DFT results

Calculations on gaseous BHCl⁺ (singlet, cation of: chlorohydridoboron) with ωB97X-D3(BJ) yield a ZPE correction of 0.338 eV.
Calculations on Mn_In in bixbyite indium(III) oxide (space group Ia3̄) (charge 0, spin 2, on the In site with 6 O at a mean 2.19 Å, about C2 symmetry, nucleus: In with 6 O at 2.14 to 2.20 Å, 3.39 Å from the atom with the most spin, mean of 2 alike) with PBEsol on HSE06 geometries (remark: the isotropic part lacks core polarization) yield an indium-115 isotropic HFC constant of 30.9 MHz and a ¹¹⁵In dipolar hyperfine coupling T (A∥ = A_iso + 2T) of 0.54 MHz.
Calculations on SiH3(NEt2) adsorbed on bare CoSi2(111), ending in a Si-Co-Si trilayer (coverage 0.91 per nm², intact) with vdW-DF2 (remark: not checked against measurements; at best metastable, as a reacted form is lower in r2SCAN+rVV10) yield an E_ads (negative for stable adsorption) of -0.55 eV.
With r2SCAN+rVV10, we obtain for the Ruddlesden–Popper (RP) compound Sr₂HfO₄ ((001) film at -2% biaxial strain, space group Pbca, the ideal Ruddlesden-Popper cell's axes a ≤ b) (remark: not checked against measurements) an a of 4.021 angstrom, a b-axis length of 4.021 angstrom, a cell length c of 12.944 angstrom, a Vf.u. of 104.63 Å³ and a mean interoctahedral B–X–B bond angle of 157.5 deg.
With ωB97M-V//r2SCAN+rVV10, we obtain for the reaction O-H* + HfCl4 → O-HfCl3* + HCl at a full inhibitor layer of butyltrihydroxysilane (bound by Si(nBu)(OH)3 + H* → SiC4H11O2* + H2O; 2.8 per nm²), less one molecule per cell, on non-crystalline SiO₂ with 4.1 surface OH groups per square nanometer (1.45 nm² cell) (remark: not checked against measurements; one patch of a glass that a learned potential made; the slab has a lower form) a ΔE, separated reactants → adsorbed products of -1.53 eV and a net reaction energy with reactants and products at infinite separation of -1.19 eV.
With scalar-relativistic LDA, we obtain for a pair of neutral Ca and Rb atoms in vacuum (lowest electronic state found, relative to the separate atoms) (remark: not checked against measurements) an interaction energy ΔE_int at 2 Å of 5.109 eV, an interaction energy ΔE_int at 2.2 Å of 3.015 eV, an interaction energy ΔE_int at 2.4 Å of 1.910 eV, an interaction energy ΔE_int at 2.6 Å of 1.272 eV, an interaction energy ΔE_int at 2.8 Å of 0.860 eV and an interaction energy ΔE_int at 3 Å of 0.578 eV.
With RPBE + transition-state theory with a kT/h prefactor, we obtain for a •N≡Al2Ga center near the Si₃N₄ interface with polar Al₀.₂₅Ga₀.₇₅N surfaces (0.8 Å into the Al0.25Ga0.75N from interface 2, the N face, (000-1), of Al0.25Ga0.75N against Si3N4, total charge 0, reaction: N-H + H′2 → N-H′ + HH′) (remark: one path at one site in one model; an end point may not be fully relaxed; more than one step, with one saddle converged; not checked against measurements) a log10(kf/s⁻¹) with zero-point energy correction at 125 °C of 6.3 and a log10(kf/s⁻¹) with zero-point energy correction at 400 °C of 9.3.
Calculations on the aqueous half-reaction [MoO2Cl2(H2O)2] + H⁺ + e⁻ ⇌ [MoOCl2(OH)(H2O)2] with ωB97M-V/C-PCM//B3LYP-D4 with no outer waters (remark: the same calculation in ωB97M-V/SMD missed its lab check) yield a standard potential E° vs. SHE of 0.48 V.
With scalar-relativistic LDA, we obtain for a pair of neutral He and Ru atoms in vacuum (lowest electronic state found, head-on collision, by centre-of-mass energy) (remark: not checked against measurements) a closest-approach distance at 1 eV of 1.425 angstrom, a closest-approach distance at 3 eV of 1.262 angstrom, a closest-approach distance at 10 eV of 1.059 angstrom, a closest-approach distance at 30 eV of 0.852 angstrom, a closest-approach distance at 100 eV of 0.623 angstrom and a closest-approach distance at 300 eV of 0.4405 angstrom.
Calculations on Ruddlesden-Popper Sr2TiO4 with 1 La for Sr and 1 Al for Ti in 4 formula units (lowest arrangement found, stress-free, space group Pmm2, the ideal Ruddlesden-Popper cell's axes a ≤ b) with r2SCAN+rVV10 (remark: not checked against measurements) yield an a of 3.842 angstrom, a b-axis length of 3.842 angstrom, a cell length c of 12.550 angstrom, a Vf.u. of 92.63 Å³, a mean interoctahedral B–X–B bond angle of 177.0 deg and a largest deviation of α, β or γ from 90° of 0.1 deg.
With r2SCAN-D4/SMD//B3LYP-D4 with no outer waters, we obtain for the aqueous conversion of [TiCl(OH)3(H2O)2] (distorted octahedral, singlet) to [TiCl(OH)3] (tetrahedral, singlet) (balanced by liquid water) (remark: not checked against measurements) a ΔG° at 25 °C of 2.7 kJ/mol.
With r2SCAN on r2SCAN+rVV10 geometries, we obtain for a C atom (bonded to 3 H and N; one of 4 alike) of intact adsorbed SiMe2(NMe2)2 on bare m-ZrO₂(1̄11) surface (coverage 0.75 per nm²) an initial-state Bader charge of C (no core hole) of 0.28 e, a final-state partial charge on C from Bader analysis, including the charge of the core hole of -0.81 e, a change in adsorbate Bader electron population from the ground state to the core-hole state (overestimates electron transfer) of 0.12 and a range of initial-state C 1s core-level shifts among like atoms (max − min) of 0.25 eV.
Calculations on an O atom (bonded to 3 In and 1 Zn; 3.39 Å from the defect) at an O vacancy holding two H (charge 0; as two H on metals; the missing O was bonded to 1 In, 1 Ga and 2 Zn; nearest metals Ga at 1.9 Å, Zn at 2.2 Å, In at 2.4 Å, Zn at 2.5 Å and Ga at 3.5 Å) in a-InGaZnO₄ cooled at a rate of 3 × 10¹² K/s with DFT (r2SCAN) (remark: not checked against measurements; a learned potential made the glass; with the core hole its sign may differ) yield an initial-state ΔBE(O 1s) vs. the O mean in the defect-free film of -0.10 eV and an initial-state contribution to the O 1s binding energy shift, referenced to the same atom with no defect present of 0.08 eV.
Calculations on the reaction cyclo[C(CH3)(NCH3)N(CH3)Si]* → SiC(CH3)(NCH3)2* on Ir(111) with optB88-vdW//rev-vdW-DF2 (remark: not checked against measurements) yield a reaction energy for separately adsorbed reactants and products of 2.22 eV.
With rev-vdW-DF2//r2SCAN+rVV10, we obtain for the reaction Hf* + 4 F* + HCl(g) → Hf vacancy + HfF3Cl(g) + HF(g) at a top Hf atom (originally bonded to already come out onto the surface, 6.3 Å from its site, and has 6 F) on fluorinated monoclinic HfO2(-111), with 18.3 F per nm² (in a rebuilt form of the surface, 1.31 nm² cell) (remark: r2SCAN+rVV10 missed its lab check on which materials etch; the surface has many rebuilt forms, and lower ones may exist; the surface is metastable, as it has a lower form) an overall energy of reaction per atom etched of 2.45 eV.
With DFT (r2SCAN), we obtain for Pt_Mg in periclase (magnesium oxide) (in its lowest form at each charge) (remark: not checked against measurements) a relaxation volume ΔV_rel of the 0 charge state of 7.7 Å³.
With r2SCAN+rVV10, we obtain for Sr-substituted polar orthorhombic HfO₂ with Sr on 3.12% of cation sites and 1.56% of the O sites vacant to compensate it ((111) film at -2% biaxial strain, one quasi-random Hf31SrO63 cell) a crystal density of 10.561 g/cm³ and an effective polar-mode frequency of 319 1/cm.
With LAK on r2SCAN geometries, we obtain for an O atom (bonded to 2 In, 1 Ga and 1 Zn; 2.83 Å from the defect) at an O vacancy holding one H (charge -1; as H on metal; the missing O was bonded to 1 In and 3 Zn; nearest metals Zn at 1.6 Å, Zn at 1.8 Å, In at 2.0 Å, Zn at 2.1 Å and Zn at 3.5 Å) in amorphous In-Ga-Zn oxide (In:Ga:Zn = 1:1:4) (remark: such values missed their lab check; a learned potential made the glass; it may ionize in a larger cell; metals trap two of the electrons, and in HSE06 such forms are almost never as stable as charge +1) an oxygen-17 quadrupolar coupling C_Q of -2.53 MHz.
Calculations on an adatom of Au on free-standing monolayer SnO with r2SCAN+rVV10 (remark: not checked against measurements) yield a formation energy for charge state q = 0, with μ_Au from face-centered cubic Au of 1.76 eV.
Calculations on a surface Ru atom (bonded to H and 9 Ru, and to Si of the adsorbate; 0.1 Å above the adsorbate-free surface's top heavy atom; one of 2 alike) beside reacted SiH2I2 (split into Si (on Ru), 2 × H (on Ru) and 2 × I (on Ru)) on clean Ru(0001) (coverage 0.99 per nm²) with RPBE ΔSCF on r2SCAN+rVV10 geometries (remark: its lab check passed, but had no case like this; other products may be lower) yield a Ru 3d5/2 core-level binding energy relative to EF (calibrated against one experimental peak) of 279.69 eV and a ΔEB(Ru 3d5/2) relative to the substrate line of -0.30 eV.
With hybrid DFT (HSE06), we obtain for interstitial O next to interstitial O in alpha-Al2O3 (space group R-3c) (charge +1, spin 1/2, about C1 symmetry, nucleus: O with 1 O at 1.33 Å and 2 Al at 1.82 to 2.16 Å, 1.33 Å from the atom with the most spin) a ¹⁷O A-tensor eigenvalue of smallest magnitude of 23.8 MHz, a ¹⁷O HFC principal value Aii (second largest in magnitude) of 27.3 MHz, a largest-magnitude principal value of the ¹⁷O hyperfine tensor of -126 MHz and a core spin-polarisation contribution to A_iso(¹⁷O) of 39.2 MHz.
With LAK on r2SCAN geometries, we obtain for an In atom (bonded to 6 O; 3.08 Å from the defect) at interstitial H (charge -1; as a hydroxyl; nearest metals In at 2.4 Å, In at 2.5 Å, In at 2.6 Å, Ga at 2.8 Å and In at 3.1 Å) in amorphous InGaO_x (In/Ga = 2/1) (remark: such values missed their lab check, which had only other elements; a learned potential made the glass; the structure isn't a minimum in HSE06; it may ionize in a larger cell; metals trap two of the electrons, and in HSE06 such forms are almost never as stable as charge +1) a ¹¹⁵In C_Q of 233 MHz.
With vdW-DF2, we obtain for CoCp(CO)2 adsorbed on bare Cu(111) (coverage 1.14 per nm², intact) (remark: the same calculation in r2SCAN+rVV10 missed its lab check) an E_ads (negative for stable adsorption) of -0.51 eV.
With scalar-relativistic r2SCAN, we obtain for an isolated pair of neutral Cu and Xe atoms (lowest electronic state found, spin-unrestricted) a Nα − Nβ at R = 2.2 Å of 1, a Nα − Nβ at R = 2.4 Å of 1 and a Nα − Nβ at R = 2.6 Å of 1.